crystal	case	functional	remark	result
CoCp2 adsorbed on amorphous Al2O3 with 7.2 OH per nm²	molecular adsorption, coverage 0.90 nm⁻²	ωB97M-V//r2SCAN+rVV10	not checked against measurements; one small patch, and a learned potential made the glass; the surface is metastable, as it has a lower form	E_slab+ads − E_slab − E_ads,free -0.93 eV
NO adsorbed on Ru(10-15)	-	optB88-vdW//rev-vdW-DF2	the same calculation in rev-vdW-DF2 missed its lab check	chemisorption or physisorption energy (negative if bound) -3.13 eV; ΔEf (vs. NH3(g), H2O(g), H2(g)) 0.97 eV
H2S on NH2-functionalized α-cristobalite SiO2(101) (4.9 NH2 per nm²)	molecular adsorption, coverage 0.61 nm⁻²	CCSD(T)-corrected RPA+rSE//r2SCAN+rVV10	not checked against measurements; the surface is metastable, as it has a lower form	E_slab+ads − E_slab − E_ads,free -0.40 eV
Mo(111) with adsorbed MoCl3	-	rev-vdW-DF2	this method missed its lab check; some starts fell apart, so it may be short-lived	chemisorption or physisorption energy (negative if bound) -7.20 eV; formation energy w.r.t. Mo(s) + HCl(g) + H2(g) -6.11 eV
CF4 adsorbed on the β-Si3N4(0001) surface bearing 6.0 F and 6.0 NH groups per nm²	molecular adsorption, coverage 0.67 nm⁻²	HSE06-D3//r2SCAN+rVV10	not checked against measurements	E_slab+ads − E_slab − E_ads,free -0.18 eV
Ti(NMe2)4 adsorbed on bare Ge(100), with buckled dimers (p(2×2))	molecular adsorption, coverage 0.78 nm⁻²	r2SCAN+rVV10	this method missed its lab check	E_slab+ads − E_slab − E_ads,free -2.26 eV
phenol adsorbed on Si0.5Ge0.5(100)-(2×1), with one H on each dimer atom	molecular adsorption, coverage 0.82 nm⁻²	ωB97M-V//r2SCAN+rVV10	not checked against measurements; one random arrangement of the alloy	E_slab+ads − E_slab − E_ads,free -0.43 eV
SiMe3(NMe2) adsorbed on TiN(111), with a full layer of O in the places of the next N	molecular adsorption, coverage 1.08 nm⁻²	r2SCAN+rVV10	not checked against measurements; an idealized termination; a bond of the surface opens	E_slab+ads − E_slab − E_ads,free -1.30 eV
Ta(NtBu)(NEt2)3 adsorbed on bare Si(100), with buckled dimers (p(2×2))	molecular adsorption, coverage 0.42 nm⁻²	rev-vdW-DF2//r2SCAN+rVV10	the same calculation in r2SCAN+rVV10 missed its lab check; at best metastable, as a reacted form is lower in r2SCAN+rVV10	E_slab+ads − E_slab − E_ads,free -3.02 eV
SiH3 adsorption complex on OH-covered amorphous HfO2, with 6.7 OH groups/nm²	molecular adsorption, coverage 0.84 nm⁻²	r2SCAN+rVV10	not checked against measurements; one small patch, and a learned potential made the glass	E_slab+ads − E_slab − E_ads,free -0.94 eV
Al(CH3CH(CH2)CH3)2I adsorbed on Al-terminated θ-CuAl2(001)	-	r2SCAN+rVV10//rev-vdW-DF2	the same calculation in rev-vdW-DF2 missed its lab check	chemisorption or physisorption energy (negative if bound) -1.72 eV; E_f (vs. Al(s), CH4(g), HI(g), H2(g)) 2.98 eV
C2H2 on Zn-precovered Ir(111) (15.5 Zn/nm²)	slab cell with a surface area of 1.03 nm²	rev-vdW-DF2	this method missed its lab check on clean surfaces	chemisorption or physisorption energy (negative if bound) -0.76 eV; change in adsorbate binding energy from the clean surface (positive = weakened, negative = strengthened) 2.29 eV
EtSH adsorbed on bare rutile TiO2(110)	molecular adsorption, coverage 0.87 nm⁻²	RPBE-D3//r2SCAN+rVV10	not checked against measurements; depends on the slab's thickness	E_slab+ads − E_slab − E_ads,free -1.05 eV
PMe3 adsorbed on bare Cu(111)	molecular adsorption, coverage 1.14 nm⁻²	rev-vdW-DF2	the same calculation in r2SCAN+rVV10 missed its lab check	E_slab+ads − E_slab − E_ads,free -1.47 eV